Computed values

r2SCAN+D3(BJ) run on orthorhombic YSeI (Pmmn, No. 59), (001) plane strained biaxially by -2% finished: strain energy E_s = 7.345 meV/atom, average in-plane stress (tensile positive) = -1.684 GPa